compound; symmetry; functional; remark; net spin moment [μ_B/atom]
cubic gallium bismuth antimonide (Ga8Bi7Sb); No. 216; r2SCAN+rVV10; -; 0.00
monoclinic P4O3S6; No. 11; r2SCAN+D4; -; 0.00
cubic ScAu2Al intermetallic; No. 225; DFT (LDA); -; 0.00
tetragonal strontium ruthenium boride (SrRu2B2); No. 139; DFT (r2SCAN); -; 0.00
CaZrSi2O7; C2; DFT (r2SCAN); -; 0.00
orthorhombic manganese iron boride (Mn2FeB2); No. 65; DFT (r2SCAN); -; 1.34
tetragonal neodymium titanium germanide (NdTiGe); No. 129; DFT (r2SCAN); "4f moments left out; the magnetic order is undecided"; 0.55
orthorhombic titanium nickel arsenide (Ti4Ni2As3); No. 38; DFT (r2SCAN); -; 0.00
tetragonal AgIn2AsTe2; No. 119; r2SCAN+rVV10; -; 0.00
GdZnGe; P63/mmc; DFT (r2SCAN); -; 0.00
tetragonal FePt2Be intermetallic; No. 139; DFT (r2SCAN); -; 0.99
tetragonal ordered Hf0.5Ti0.5C; No. 141; DFT (r2SCAN); -; 0.00